Simulation summary

bare Cu(111), RuO4 adsorbed on a full inhibitor layer of aniline (bound by aniline → C6H6N* + ½ H2; 5.4 per nm²), 1.48 nm² cell, gas at 10 Pa by transition-state theory on optB88-vdW//r2SCAN+rVV10 (remark: not checked against measurements; with estimated vibrations) => log10 of the fractional coverage of physisorbed or chemisorbed intact molecules in equilibrium with the gas at 250 °C, not counting reactions -5.9
bare TiN(100), dicarbonyl(methylcyclopentadienyl)(nitrosyl)molybdenum adsorbed on a full inhibitor layer of butanethiol (bound by BuSH → C4H9S* + ½ H2; 5.6 per nm²), less one molecule per cell,, 1.78 nm² cell, gas at 10 Pa by transition-state theory on optB88-vdW//r2SCAN+rVV10 (remark: not checked against measurements; the reference layer relaxed to a lower form; with estimated vibrations) => log10 of the fractional coverage of physisorbed or chemisorbed intact molecules in equilibrium with the gas at 250 °C, not counting reactions -7.6
bare Ru(0001), RuO4 adsorbed on a full inhibitor layer of pyridine (bound by pyridine → pyridine*; 2.5 per nm²), 1.57 nm² cell, gas at 10 Pa by transition-state theory on rev-vdW-DF2//r2SCAN+rVV10 (remark: not checked against measurements; with estimated vibrations) => log10 of the fractional coverage of physisorbed or chemisorbed intact molecules in equilibrium with the gas at 250 °C, not counting reactions 0.0
clean Mo(110) surface, tetrakis(dimethylamido)zirconium adsorbed, surface cell area 1.12 nm², p = 10 Pa by transition-state theory on optB88-vdW//r2SCAN+rVV10 (remark: not checked against measurements; crowded by its periodic images) => log10 of the fractional coverage of physisorbed or chemisorbed intact molecules in equilibrium with the gas at 250 °C, not counting reactions 0.0
bare amorphous HfO2, aniline adsorbed, 1.19 nm² cell, gas at 10 Pa by transition-state theory on optB88-vdW//r2SCAN+rVV10 (remark: not checked against measurements; one patch of a glass that a learned potential made) => log10 of the fractional coverage of physisorbed or chemisorbed intact molecules in equilibrium with the gas at 250 °C, not counting reactions 0.0
amorphous Al2O3 with 7.2 OH per nm², Mo(CO)6 adsorbed on a full inhibitor layer of pivalic acid (bound by tBuCOOH + OH* → C5H9O2* + H2O; 3.6 per nm²), less one molecule per cell,, 1.11 nm² cell, gas at 10 Pa by transition-state theory on r2SCAN+rVV10 (remark: not checked against measurements; one patch of a glass that a learned potential made; the slab has a lower form; with estimated vibrations) => log10 of the fractional coverage of physisorbed or chemisorbed intact molecules in equilibrium with the gas at 250 °C, not counting reactions -8.4
a-SiO<sub>2</sub> with a surface OH coverage of 4.1 per nm², tricarbonyl(1,3-cyclohexadiene)ruthenium adsorbed on a full inhibitor layer of acetic acid (bound by AcOH + OH* → C2H3O2* + H2O; 3.4 per nm²), less one molecule per cell,, surface cell area 1.45 nm², p = 10 Pa by transition-state theory on r2SCAN+rVV10 (remark: not checked against measurements; one patch of a glass that a learned potential made; the slab has a lower form; with estimated vibrations) => log10 of the fractional coverage of physisorbed or chemisorbed intact molecules in equilibrium with the gas at 250 °C, not counting reactions -8.3
amorphous Si3N4 with 4.3 NH2 and 4.3 NH per nm², carrying the product of N-H* + Mo(NMe2)4 → N-Mo(NMe2)3* + HNMe2, H2 adsorbed, surface cell area 1.16 nm², p = 10 Pa by transition-state theory on HSE06-D3(BJ)//r2SCAN+rVV10 (remark: not checked against measurements; one patch of a glass that a learned potential made; the reference surface relaxed to a lower form; the slab has a lower form) => log10 of the fractional coverage of physisorbed or chemisorbed intact molecules in equilibrium with the gas at 250 °C, not counting reactions -12.6
hydroxylated monoclinic ZrO2(-111), with 4.5 bridging OH per nm², bis(ethylcyclopentadienyl)ruthenium adsorbed on a full inhibitor layer of trimethoxy(propyl)silane (bound by Si(nPr)(OMe)3 + H* → SiC5H13O2* + CH4O; 2.3 per nm²), less one molecule per cell,, 1.33 nm² cell, gas at 10 Pa by transition-state theory on ωB97M-V//r2SCAN+rVV10 (remark: not checked against measurements; with estimated vibrations) => log10 of the fractional coverage of physisorbed or chemisorbed intact molecules in equilibrium with the gas at 250 °C, not counting reactions -1.8
clean W(110) surface, (cyclopentadienyl)tris(dimethylamido)hafnium adsorbed on a full inhibitor layer of hexafluoroacetylacetone (enol) (bound by Hhfac → C5HO2F6* + ½ H2; 2.0 per nm²), less one molecule per cell,, surface cell area 1.48 nm², p = 10 Pa by transition-state theory on rev-vdW-DF2//r2SCAN+rVV10 (remark: not checked against measurements; with estimated vibrations) => log10 of the fractional coverage of physisorbed or chemisorbed intact molecules in equilibrium with the gas at 250 °C, not counting reactions 0.0
bare TiSi<sub>2</sub>(001) in the C54 phase, MoCl5 adsorbed on a full inhibitor layer of aniline (bound by aniline → C6H6N* + H*; 4.5 per nm²), surface cell area 1.57 nm², p = 10 Pa by transition-state theory on optB88-vdW//r2SCAN+rVV10 (remark: not checked against measurements; the adsorbed precursor is ionized, so this holds only at about one per cell; the slab has a lower form; with estimated vibrations) => log10 of the fractional coverage of physisorbed or chemisorbed intact molecules in equilibrium with the gas at 400 °C, not counting reactions -6.6
a-Ta<sub>2</sub>O<sub>5</sub> with a surface OH coverage of 4.7 per nm², H2 adsorbed on a full inhibitor layer of acetylacetone (enol) (bound by Hacac + OH* → C5H7O2* + H2O; 3.1 per nm²), surface cell area 1.27 nm², p = 10 Pa by transition-state theory on r2SCAN+rVV10 (remark: this method missed its lab check on layers' densities and losses; one patch of a glass that a learned potential made; the slab has a lower form) => log10 of the fractional coverage of physisorbed or chemisorbed intact molecules in equilibrium with the gas at 250 °C, not counting reactions -7.3
a-TiO<sub>2</sub> with a surface OH coverage of 4.1 per nm², bis(ethylcyclopentadienyl)ruthenium adsorbed on a full inhibitor layer of aniline (bound by aniline + OH* → C6H6N* + H2O; 2.7 per nm²), less one molecule per cell,, surface cell area 1.46 nm², p = 10 Pa by transition-state theory on HSE06-D3(BJ)//r2SCAN+rVV10 (remark: not checked against measurements; one patch of a glass that a learned potential made; with estimated vibrations) => log10 of the fractional coverage of physisorbed or chemisorbed intact molecules in equilibrium with the gas at 250 °C, not counting reactions -2.9
model native oxide of Cu: Cu<sub>2</sub>O(100), bridging OH coverage 5.6 per nm², MoCl5 adsorbed on a full inhibitor layer of butanethiol (bound by BuSH + OH* → C4H9S* + H2O; 5.6 per nm²), surface cell area 1.43 nm², p = 10 Pa by transition-state theory on HSE06-D3(BJ)//r2SCAN+rVV10 (remark: not checked against measurements; its electronic state is in doubt; the adsorbed precursor is ionized, so this holds only at about one per cell; with estimated vibrations) => log10 of the fractional coverage of physisorbed or chemisorbed intact molecules in equilibrium with the gas at 400 °C, not counting reactions -8.4
bare Co(0001), MoCl5 adsorbed on a full inhibitor layer of acetylacetone (enol) (bound by Hacac → C5H7O2* + ½ H2; 2.7 per nm²), 1.47 nm² cell, gas at 10 Pa by transition-state theory on optB88-vdW//r2SCAN+rVV10 (remark: not checked against measurements; each molecule is taken to wait as the bound ion; the adsorbed precursor is ionized, so this holds only at about one per cell; the inhibitors move aside, over an unknown barrier; with estimated vibrations) => log10 of the fractional coverage of physisorbed or chemisorbed intact molecules in equilibrium with the gas at 400 °C, not counting reactions -1.1